Computed values

According to HSE06 on r2SCAN geometries, Si3Ge (P-4m2) with Te on 3.12% of the Ge sites (3.8×10²⁰ cm⁻³) (ordered alloy, periodic array of neutral dopants, at the undoped r2SCAN lattice, no spin-orbit coupling) (remark: not checked against measurements) has a Bloch character of the unfolded band at the Fermi energy of 62 %, a site-projected band weight on Te (Fermi surface) of 9.3 % and a replaced-atom character of the undoped band at the Fermi surface of 1.1 %.